Computed values

HSE06 hybrid DFT gives Cu2ThSe3 (Cmcm) a V/N of 26 Å3/atom.
PBE+U gives lithium cobalt fluoride (LiCoF₄) (Pnc2) a crystal density of 3.53 g/cm^3.
DFT (PBE) predicts that gallium aluminum oxide (GaAl₃O₆) (R3) has a bulk modulus of 222 GPa.
r2SCAN meta-GGA predicts that Ni₄CoO₄(PO₄) (I4̄m2) has a conduction band edge spin splitting of 1.30 eV.
r2SCAN meta-GGA gives orthorhombic Ca₂Si (Pnma) (element: H) an average binding energy of inserted H of 0.33 eV.
r2SCAN meta-GGA predicts that ScNiAs (P-62m) has a total magnetic moment per atom of 0.0 μ_B/atom.
DFT (PBE) gives TiTa2Os2 (R-3m) a crystal density of 16.31 g/cm^3, an energy relative to competing phases of 123 meV per atom, a cohesion energy of 8.03 eV atom⁻¹ and an electronic DOS g(E_F) of 0.61 per eV per atom.
r2SCAN meta-GGA gives chromium oxide (Cr₅O₈) (F4̄3m) a computed VBM–CBM gap of 0.8 eV.
HSEsol predicts that Rb₃LaI₂Br₄ (R3̄m) has a ΔE_f of -1.9 eV atom⁻¹.
HSE06 hybrid DFT gives Li2CuP (P63/mmc) a crystal density of 3.33 g/cm^3 and an energy relative to competing phases of -87 meV per atom.
r2SCAN meta-GGA predicts that lithium barium yttrium selenide (LiBaYSe₃) (P2₁/m) has a high-frequency dielectric constant ε_∞ (r2SCAN) of 5.40.
DFT (PBE) gives Cs4CrS4 (I-43m) a total magnetic moment per atom of 0.2 μ_B/atom.